First-principles data

compound; space group; functional; result
BaAgIn; Pnma; r²SCAN; "mean Bader charge (Ba) 1.17 e; mean Bader charge (Ag) -0.81 e; mean Bader charge (In) -0.36 e"
TiIr₂; Cmmm; r²SCAN; "mean Bader charge (Ti) 1.58 e; mean Bader charge (Ir) -0.79 e"